First-principles data

fluorinated monoclinic ZrO2(-111), with 18.0 F per nm², ligand transfer F* + Si(CH3)4 → CH3* + SiF(CH3)3, which hands CH3 to a top Zr atom (originally bonded to 5 F and 3 O), 1.33 nm² cell / RPBE//r2SCAN+rVV10 (remark: not checked against measurements; the starting site has a lower form; the surface is metastable, as it has a lower form) / adsorption energy before reaction (negative if bound) 0.28 eV / ΔE (separated reactants → separated products, most stable surface structure found) 0.85 eV
near-interfacial H_i defect in an a-HfO2/a-In3GaZn2O8 stack, 0.1 Å from interface 2 in a-HfO2, bonded to 1 O for q = +1 and to 1 Hf + 1 In for q = -1 / HISS (remark: one site in one model; its depth differs with its charge; the same calculation in HSE06 missed its lab check) / U_eff = E(q+1) + E(q−1) − 2E(q) at q = 0 -4.25 eV
bare (0001) β-Si3N4, C atom (in C5H7O2; bonded to 3 H and C; one of 2 alike) of reacted acetylacetone (enol) (split into C5H7O2 (on N and Si) and H (on N)), coverage 0.67 × 10¹⁴ cm⁻² / r2SCAN ΔSCF on r2SCAN+rVV10 geometries (remark: its lab check passed, but had no case like this; the surface is metastable, as it has a lower form; other products may be lower) / C 1s binding energy (referenced to the vacuum level of the adsorbate-free surface, calibrated to one measured line) 290.08 eV
amorphous WO3 with 4.1 OH per nm² (a model of tungsten's native oxide), reaction Ru(tmm)(CO)3 → Ru(tmm)(CO)2* + CO (Ru(tmm)(CO)3 = tricarbonyl(trimethylenemethane)ruthenium) at a full inhibitor layer of (dimethylamino)trimethylsilane (bound by SiMe3(NMe2) + H* → SiC3H9* + C2H7N; 2.7 per nm²), less one molecule per cell,, 1.46 nm² cell / HSE06-D3(BJ)//r2SCAN+rVV10 (remark: not checked against measurements; one patch of a glass that a learned potential made) / reaction energy from the separated reactants to the adsorbed products 0.63 eV / reaction energy from the separated reactants to the separated products 0.79 eV
amorphous InGaZnO4, Ga atom (bonded to 4 O; 3.91 Å from the defect) at an O vacancy (charge +2; the missing O was bonded to 2 In and 2 Zn; nearest metals Zn at 2.2 Å, In at 2.3 Å, In at 2.4 Å, Zn at 2.5 Å and Zn at 3.4 Å) / r2SCAN (remark: not checked against measurements; a learned potential made the glass; without the cell's charged background, about 0.2 eV higher per unit of positive charge; with the core hole its sign may differ) / Ga 1s BE shift (initial state only) vs. mean Ga BE of the defect-free film 0.02 eV / ΔE_B(Ga 1s, initial state) with respect to the same site in the defect-free cell 0.07 eV
N2 bound to the Si-terminated (210) face of TiSi (unit cell with b < c < a) / optB88-vdW//rev-vdW-DF2 (remark: the same calculation in rev-vdW-DF2 missed its lab check on binding energies) / ΔG of adsorption at 200 °C and a pressure of 10 Pa, harmonic adsorbate model 0.36 eV / ΔG of adsorption at 300 °C and a pressure of 10 Pa, harmonic adsorbate model 0.58 eV / ΔG of adsorption at 400 °C and a pressure of 10 Pa, harmonic adsorbate model 0.79 eV
bare (0001) surface of α-Al2O3, etch step *OH + *OH → *O + H2O(g) (H2O forming from OH and a neighbouring OH; once the site has reacted with 2 HBr), 1.37 nm² slab model / r2SCAN+rVV10 (remark: not checked against measurements; the initial surface may have a lower form) / reaction energy for infinitely separated products 2.92 eV
amorphous In-Ga-Zn oxide (In:Ga:Zn = 1:2:1), O atom (bonded to 2 Ga and 1 Zn; 3.80 Å from the defect) at interstitial H (charge -1; as H on metal; nearest metals Ga at 1.5 Å, Ga at 2.7 Å, In at 2.8 Å, Ga at 3.0 Å and Ga at 3.0 Å) / HSE06 on r2SCAN geometries (remark: such values missed their lab check; a learned potential made the glass; usually not the lowest form at this charge; includes a lasting rearrangement of the glass) / ¹⁷O quadrupole coupling constant (C_Q) 5.81 MHz
an isolated pair of neutral Os and Bi atoms, lowest electronic state found, spin-unrestricted / scalar-relativistic r2SCAN / N_α − N_β at R = 1.1 Å 1 / N_α − N_β at R = 1.2 Å 1 / N_α − N_β at R = 1.3 Å 1 / N_α − N_β at R = 1.4 Å 1 / N_α − N_β at R = 1.5 Å 1 / N_α − N_β at R = 1.6 Å 1
a-In–Ga–Zn–O with cation ratio In:Ga:Zn = 10:1:1, In atom (with a share of the trapped electrons; neighbours O at 2.13, 2.14, 2.35 and 2.55 Å; nearest metal In at 2.91 Å; 5.1 Å from the defect) at an O vacancy holding one H (charge -1; as H on metal; the missing O was bonded to 4 In; nearest metals In at 2.2 Å, In at 2.2 Å, In at 2.2 Å, In at 2.3 Å and In at 3.6 Å) / LAK on r2SCAN geometries (remark: such values missed their lab check, which had only other elements; a learned potential made the glass; it may ionize in a larger cell; metals trap two of the electrons, and in HSE06 such forms are almost never as stable as charge +1) / C_Q(¹¹⁵In) 366 MHz / electric field gradient asymmetry parameter 0.89
bare rutile TiO2(110), ordered monolayer of the thiol C18H38S (R-SH → RS* + H*, R = octadecyl, H* on a surface anion), coverage 2.61 molecules nm⁻², 1 per surface cell / optB88-vdW on rev-vdW-DF2 geometries (remark: not checked against measurements; sensitive to the slab's thickness) / energy of reaction per attached molecule starting from the unfunctionalised substrate and the gas (negative if downhill) -3.00 eV
a-In–Ga–Zn–O with cation ratio In:Ga:Zn = 2:2:1, In atom (bonded to 6 O; 2.53 Å from the defect) at interstitial H (charge -1; as a hydroxyl; nearest metals Ga at 2.3 Å, In at 2.5 Å, In at 2.7 Å, In at 2.9 Å and Zn at 3.2 Å) / r2SCAN (remark: not checked against measurements; a learned potential made the glass; metals trap two of the electrons, and in HSE06 such forms are almost never as stable as charge +1; without the cell's charged background, about 0.2 eV higher per unit of positive charge; with the core hole its sign may differ) / In 1s BE shift (initial state only) vs. mean In BE of the defect-free film -0.27 eV / ΔE_B(In 1s, initial state) with respect to the same site in the defect-free cell -0.02 eV
amorphous In-Ga oxide (In:Ga = 1:5), O atom (bonded to 1 In and 2 Ga; 2.97 Å from the defect) at interstitial H (charge +1; as a hydroxyl; nearest metals Ga at 2.4 Å, Ga at 2.5 Å, In at 2.7 Å, Ga at 2.8 Å and Ga at 3.0 Å) / LAK on r2SCAN geometries (remark: such values missed their lab check; a learned potential made the glass) / ¹⁷O quadrupole coupling constant (C_Q) 5.13 MHz
Hf0.5Zr0.5O2 in the monoclinic P21/c phase with cation-site fractions of 12.5% La and 6.25% Si and a compensating O-site vacancy fraction of 3.12%, zero external stress, random alloy modelled by one Hf13Zr13La4Si2O62 SQS / r2SCAN+rVV10 / tr(ε^S)/3 (static, relative) 19.4 / lowest principal clamped static permittivity ε^S 17.3 / middle eigenvalue of the static dielectric tensor at fixed strain 19.4 / greatest principal value of the static relative permittivity tensor at zero strain change 21.5
an isolated pair of neutral N and Sr atoms, lowest electronic state found, spin-unrestricted / scalar-relativistic r2SCAN / N_α − N_β at R = 1 Å 1 / N_α − N_β at R = 1.1 Å 1 / N_α − N_β at R = 1.2 Å 1 / N_α − N_β at R = 1.3 Å 1 / N_α − N_β at R = 1.4 Å 1 / N_α − N_β at R = 1.5 Å 1
hydroxylated monoclinic HfO2(-111), with 2.3 terminal OH and 2.3 bridging OH per nm², C atom (bonded to 3 H and N; one of 3 alike) of intact adsorbed NMe3, coverage 0.76 per nm² / HSE06 ΔSCF on r2SCAN+rVV10 geometries (remark: not checked against measurements) / core-level C 1s binding-energy shift (relative to C bonded to 3 H and N in gaseous NMe3) -0.73 eV
intermediate of the gas-phase reaction Mo(MeCp)(CO)2(NO) + Si(NH2)4 → Mo(NH2)(CO)2(NO) + Si(NH2)3(cyclo[C(CH3)CHCHCHCH]), singlet, with both the old and the new bonds; second reactant: a molecular model of an amino group; surface modeled: silicon nitride / ωB97X-D3(BJ) / separation of the silicon and carbon atoms between which the reaction forms a bond 1.95 Å / silicon-carbon bond order from Mayer analysis for the bond that the reaction forms 0.82
Cp/Ir(111), lateral cell area: 1.61 nm² / optB88-vdW//rev-vdW-DF2 (remark: not checked against measurements; at best metastable in rev-vdW-DF2; a forced packing, past saturation) / average formation energy per adsorbed species at 5.0 per square nanometre, relative to CH4 and H2 in the gas phase 5.89 eV
bare NiAl(110) surface, Cl atom (in CH3Cl2Si; bonded to Si; one of 2 alike) of reacted SiMeCl3 (split into CH3Cl2Si (on Ni) and Cl (on Al and Ni)), coverage 1.08 × 10¹⁴ cm⁻² / r2SCAN+rVV10 (remark: other products may be lower) / length of the Cl–Si bond 2.15 Å / height along the surface normal, measured from the adsorbate-free slab's topmost heavy atom 2.8 Å
stack of HfO2 (monoclinic, (010) orientation) between TiN(001) electrodes with its oxygen content raised by 3.7 atoms/nm², Hf atom (bonded to 6 O at 2.06 to 2.19 Å; 2.6 Å from the defect's centre; 2.9 Å into the monoclinic HfO2(010) from the electrode's outer plane) at interstitial H (2.2 Å into the monoclinic HfO2(010) from the electrode's outer plane) in a stack / LAK ΔSCF on r2SCAN geometries (remark: atoms' shifts narrowly missed their lab check; one small model of the interface; a final state screened by an electron from the metal, up to 1 eV under the poorly screened one; the frozen core made Hf's shifts 21% too large in test molecules) / change in the same atom's Hf 4f binding energy on introducing the defect 0.35 eV
pristine W(110), reaction MoCp2H2 → MoH(C5H5)2* + H* (MoCp2H2 = bis(cyclopentadienyl)dihydridomolybdenum) at a full inhibitor layer of aniline (bound by aniline → C6H6N* + ½ H2; 2.0 per nm²), less one molecule per cell,, slab cell with a surface area of 1.48 nm² / r2SCAN+rVV10 (remark: an unconfirmed saddle) / Bader partial charge on the reacting W atom in the transition-state structure 0.14 e / Bader partial charge on the reacting Mo atom in the transition-state structure 0.84 e / Bader partial charge on the reacting H atom in the transition-state structure -0.43 e
cubic diamond (carbon), Ni interstitial / HSE06 (remark: a lower state may be missing; this method missed its lab check on levels) / zero-phonon line energy E_ZPL for capture of an electron by the defect with charge +1 4.73 eV / E_rel (e⁻ capture at q = +1) 0.55 eV / mean phonon energy of the q → q − 1 electron-capture transition with q = +1 45 meV / Huang–Rhys factor S (lower bound, electron capture, q = +1) 12.4 / classical barrier height E_b for radiationless electron capture at defect charge +1 7.88 eV / emission maximum assuming radiative electron capture by a center of charge +1 4.18 eV
bare Mo(110), ordered monolayer of the carboxylic acid C12H24O3 (R-COOH → RCOO* + ½ H2, R = 11-hydroxyundecyl), 4.09 molecules per nm², 2 per cell / BEEF-vdW on rev-vdW-DF2 geometries (remark: not checked against measurements; a carboxylate has bent over, and binds through its carbon too) / energy of reaction per attached molecule starting from the unfunctionalised substrate and the gas (negative if downhill) -2.41 eV
an isolated pair of neutral N and Ge atoms, lowest electronic state found, relative to the separate atoms / scalar-relativistic ωB97M-V (remark: not checked against measurements) / interatomic potential at 0.125 Å 10634.2 eV / interatomic potential at 0.15 Å 7655.4 eV / interatomic potential at 0.2 Å 4349.5 eV / interatomic potential at 0.25 Å 2733.6 eV / interatomic potential at 0.3 Å 1853.9 eV / interatomic potential at 0.35 Å 1284.5 eV